Simulation summary

We ran a mean-field microkinetic model on rev-vdW-DF2 (worse than guessing on published processes) on thermal ALD of Ru on Ru(0001) from Ru(cod)(CO)3, then O2, then CH3OH (doses: 10 Pa for 2 s then 100 Pa for 10 s then 100 Pa for 10 s, with 5 s purges, cod: 1,5-cyclooctadiene) (remark: this model missed its lab check; the model has no sink for the precursor's carbon, so any that stays limits growth; no growth of Ru, with solid RuO2 favoured; that may be false, as this functional puts deposition too far uphill) and found that its net Ru gain per ALD cycle at a substrate temperature of 100 °C is 0.00 atoms/nm² and its net Ru gain per ALD cycle at a substrate temperature of 200 °C is 0.00 atoms/nm².